When ordered ZnSe0.2S0.8 [I-4, #82] is calculated with r2SCANh, the calculated band gap is 3.2 eV.